Calculated properties

Crystal & Space group & System & Method & Remark & Result \\
\hline
TiCuSiP & #129 & on the lattice of ZrCuSiP & MS2 & - & N(E) within ~0.2 eV of EF 0.242 states/eV per atom \\
ZrAgAl & #189 & - & DFT (PBEsol) & - & N(E) within ~0.2 eV of EF 0.419 states/eV per atom; isotropic shear modulus μ (Hill approximation) 55.90 GPa; E_VRH 145.8 GPa; elastic stiffness c11 186.4 GPa; elastic stiffness c12 82.50 GPa; elastic stiffness c13 101.6 GPa \\
InGaNAs & #8 & - & r2SCAN meta-GGA & - & N(E) within ~0.2 eV of EF 0.058 states/eV per atom \\
SbBSe & #166 & - & mBEEF & - & N(E) within ~0.2 eV of EF 0.126 states/eV per atom \\
yttrium monocarbide & #63 & - & HISS & - & N(E) within ~0.2 eV of EF 0.305 states/eV per atom; average Fermi velocity 5.789 10⁵ m/s \\
SrCaFeSnO₆ & #216 & - & DFT (PBEsol) & - & N(E) within ~0.2 eV of EF 0.459 states/eV per atom; spin polarization near the Fermi level -68.76 %; largest on-site spin moment 2.620 μB \\
Cu₂CdGeSe₂Te₂ & #42 & - & DFT-LDA & - & N(E) within ~0.2 eV of EF 0.077 states/eV per atom \\
Ti₂NbWC₃ & #8 & - & DFT (PBEsol) & doubtful: the average over energy may be far from the value at the Fermi level itself, and can even change the other way & N(E) within ~0.2 eV of EF 0.384 states/eV per atom \\
In₂B₂NAs₃ & #38 & at 3 GPa & r2SCAN meta-GGA & doubtful & N(E) within ~0.2 eV of EF 0.424 states/eV per atom \\
NiAgAl₄ & #123 & - & DFT (PBEsol) & - & N(E) within ~0.2 eV of EF 0.356 states/eV per atom \\
FeIr₂Rh & #119 & - & HSE06 hybrid DFT & - & N(E) within ~0.2 eV of EF 0.441 states/eV per atom; spin polarization near the Fermi level 7.03 %; largest on-site spin moment 3.566 μB \\
1T-palladium diselenide & - & +2.4% shear strain between [0001] and [1-100] & AM05 & - & N(E) within ~0.2 eV of EF 0.414 states/eV per atom; average Fermi velocity 5.727 10⁵ m/s; strain-induced change in total energy 0.777 meV atom⁻¹; shear component of the stress tensor 0.561 GPa \\